Calculated properties

Calculations on TlY6S4 (Cmcm, No. 63) with DFT (r2SCAN) yield a formation energy of -1.79 eV per atom.
Calculations on Cs2(NO2)(NO3) (Ima2, No. 46) with r²SCAN+rVV10 yield a formation energy of -1.09 eV per atom.
With DFT (r2SCAN), we obtain for Hg5In2S8 (C2, No. 5) a formation energy of -0.38 eV per atom.
With hybrid DFT (HSE06), we obtain for MgInGaO4 (R3m, No. 160) a formation energy of -2.08 eV per atom.
Calculations on Zr3Ge (I-4, No. 82) with DFT (r2SCAN) yield a formation energy of -0.58 eV per atom.
With DFT (r2SCAN), we obtain for Y4CoSe3 (P2/c, No. 13) a formation energy of -1.55 eV per atom.
With r²SCANh, we obtain for Ag40BiSb7S32 (Cm, No. 8) a formation energy of -0.21 eV per atom.
Calculations on Sr11CaLu24O48 (Imm2, No. 44) with DFT (r2SCAN) yield a formation energy of -3.60 eV per atom.
Calculations on CaSiTeO6 (P312, No. 149) with r²SCANh yield a formation energy of -2.31 eV per atom.
With r²SCAN+rVV10, we obtain for TeSO4 (Cc, No. 9) a formation energy of -1.12 eV per atom.
With hybrid DFT (HSE06), we obtain for DyNbO4 (I41/a) a formation energy of -3.30 eV per atom.
Calculations on Fe3Rh4Si (I4/mmm) with DFT (r2SCAN) yield a formation energy of -0.41 eV per atom.
In the lab, P (red) shows a formation enthalpy of -0.191 eV/atom (298 K, relative to white P). Calculations on A7 P (R-3m, No. 166) with vdW-DF3-opt2 yield a formation energy of 0.01 eV per atom.
With r²SCAN+U, we obtain for Ba2Ti13O22 (Cc, No. 9) a formation energy of -3.22 eV per atom.
With DFT (r2SCAN), we obtain for LaMnCuP2 (I-4m2, No. 119) a formation energy of -0.97 eV per atom.
With DFT-PBEsol, we obtain for Mg15Hf48FeN16 (Fmm2, No. 42) a formation energy of -0.73 eV per atom.
Calculations on ScGa3(NO2)4(NO3)16 (I-4) with HSE06+D3 yield a formation energy of -0.45 eV per atom.
With DFT (r2SCAN), we obtain for NiSn7Ge16O48 (C2, No. 5) a formation energy of -1.70 eV per atom.
Calculations on In36RuTe17Se18 (Cm, No. 8) with r²SCAN+rVV10 yield a formation energy of -0.47 eV per atom.
With DFT (r2SCAN), we obtain for BaZn(CO3)2 (R-3, No. 148) a formation energy of -1.99 eV per atom.
Calculations on Y6In2O (P-3m1, No. 164) with DFT (r2SCAN) yield a formation energy of -1.02 eV per atom.
Calculations on Bi3SbSe6 (Cm, No. 8) with r²SCAN+rVV10 yield a formation energy of -0.40 eV per atom.
With DFT (r2SCAN), we obtain for Sc2MgO (R-3m, No. 166) a formation energy of -1.58 eV per atom.
In experiments on Mg2Sn (Fm-3m), the formation enthalpy is -76.57 kJ/mol (antifluorite, 300 K). With DFT (r2SCAN), we obtain for antifluorite Mg2Sn (Fm-3m, No. 225) a formation energy of -0.26 eV per atom.